With PET-OMat-S (machine-learned potential), we obtain for MnFeCo3Ni2Pd (space group C2/m, No. 12) a formation energy per atom of 0.00 eV per atom.
Calculations on CsKOsO4 (space group I-4, No. 82) with BLYP yield a formation energy per atom of -1.67 eV per atom.
Calculations on Sr2SnBr8 (space group C2/m, No. 12) with HSE06 (remark: doubtful: it includes the strain energy of another functional's geometry) yield a formation energy per atom of -1.57 eV per atom.
With r²SCAN+rVV10, we obtain for TaCr2Mo8 (space group C2/m, No. 12) a formation energy per atom of 0.06 eV per atom.
Calculations on CuGaP2Se6 (space group P-31c, No. 163) with rev-vdW-DF2 yield a formation energy per atom of -0.17 eV per atom.
With HSE06, we obtain for Mo3Ni5 (space group Pmm2, No. 25) a formation energy per atom of 0.22 eV per atom.
With PBEsol, we obtain for Au6InSn2 (space group C2/m, No. 12) a formation energy per atom of -0.11 eV per atom.
Calculations on CdGeGa2O5 (space group P3m1, No. 156) with r²SCAN+rVV10 yield a formation energy per atom of -1.47 eV per atom.